First-principles data

crystal & symmetry & system & method & remark & valence band maximum below the vacuum level [eV] & experimental value \\
\hline
4H-SnS2 & P63mc & sheet, 2 layers & rSCAN & - & 7.09 & SnS2 (P-3m1): ionisation energy = 6.44 eV (single crystal, 300 K, slight surface contamination, possible band bending, XPS) \\
TlAlPAs & P3m1 & (11$\bar{2}$0) slab, slab thickness = 8.2 Å & HSE06 & - & 5.48 & - \\
MgO & - & (001) film, about 10 Å thick, with Ge for the outermost Mg & optB86b-vdW & - & 5.18 & - \\
zinc-blende GaAs & F-43m & (110) surface, 8.0 Å film & SCAN & - & 5.18 & ionisation energy = 5.56 eV ((110) face) \\
Ti$_2$N$_2$ClBr & R3m, no. 160 & 2D slab, 1 layer & LDA & doubtful & 5.96 & - \\
Al5P3Sb2 & I-4m2 & (100) surface, 4.1 Å film & HSE06+D3(BJ) & - & 5.41 & - \\
rhombohedral BN & - & ultrathin sheet, N = 4 layers & LDA & doubtful & 6.27 & - \\
ordered Sn$_{0.5}$Si$_{0.5}$O$_{2}$ & I$\bar{4}$ & (100) slab, slab thickness = 13.1 Å & LDA & - & 8.46 & - \\